Calculated properties

Si3N4, slab model of the (0001) surface, t ≈ 7 Å, outermost N atoms replaced with Sb / HSE06@PBE / EA: 3.42 eV
Ge (space group Ia-3), (110) surface, 4.9 Å film, hydrogen-capped / revPBE / EA: 3.51 eV